- MgZnO2 (P-6m2), -3% biaxial strain in the (0001) plane, other dimensions held: DFT (PBE) direction-averaged hole mass mh (harmonic mean) 1.014 m_e
- zinc-blende BP (#216): PBE+D3(BJ) direction-averaged hole mass mh (harmonic mean) 0.286 m_e